{"formula": "gaseous MoO2Cl2(AsH3)⁺", "case": "doublet, cation of: (arsine)dichlorodioxomolybdenum", "xc": "ωB97X-D3(BJ)", "lowest Hirshfeld spin population on one O atom": 0.03, "highest Hirshfeld spin population on one O atom": 0.13, "Hirshfeld spin population on each Cl atom": 0.00, "Hirshfeld spin population on the arsine ligand": 0.81}